Calculated properties

rev-vdW-DF2 run on Co(CH₂CHCH)/CoSi(100) adsorption system (Co/Si-terminated, precovered with 15.4 Si atoms nm⁻²), lateral cell area: 1.17 nm² (remark: the surface itself rearranges) finished: shortest bond from adsorbate Co to surface Si = 2.22 Å, shortest bond from adsorbate Co to surface Co = 2.60 Å, shortest bond from adsorbate C to surface Si = 1.86 Å, Co-C bond length within the adsorbate = 2.16 Å, longest C-H bond length within the adsorbate = 1.10 Å, longest C-C bond length within the adsorbate = 1.50 Å
rev-vdW-DF2 run on Co(EtCp) adsorbed on Si-terminated CoSi2(111) finished: shortest bond from adsorbate Co to surface Si = 2.47 Å, shortest bond from adsorbate Co to surface Co = 2.74 Å, longest C-C bond length within the adsorbate = 1.53 Å, longest Co-C bond length within the adsorbate = 2.14 Å